Computed values

Within PBE, the (11-20) surface of NaCrSe2 (R-3m) (3.8 Å film) is found to have a magnetic moment of 0.8 μB per atom.
An atomically thin sheet of AlN was studied in HSE06, where its calculated band gap equals 4.0 eV.
Within PBEsol, the (110) surface of CuIn4 (Ccce) (10.9 Å film) is found to have a surface energy of 0.7 J/m².
A neutral vacant Si site (VSi) (site 3 of 5) in Ti₈Si₇Ge (P2/m) (32-atom cell) was studied in PBE, where its density of states within about 0.4 eV of the Fermi level equals 0.689 states/eV per atom.
Within PBEsol, the (010) α-PbO2-type GeO₂ surface (5.4 Å film) (remark: doubtful: it includes the strain energy of another functional's geometry) is found to have a surface energy of 1.5 J/m².
Within PBEsol, a neutral vacant In site (VIn) (10-fold site) in KCo₂In₉ (P6/mmm) (24-atom cell) is found to have a density of states within about 0.4 eV of the Fermi level of 0.524 states/eV per atom.
the (110) zinc-blende SnGe surface (6.5 Å film, hydrogen-capped) was studied in PBE, where its surface energy relative to the bulk and H2 molecules equals 0.424 J/m².
Within HSE06@PBE, an atomically thin sheet of Sn₅ZnO₆ (Pm) (2 layers) (remark: doubtful) is found to have an ionization energy of 4.7 eV.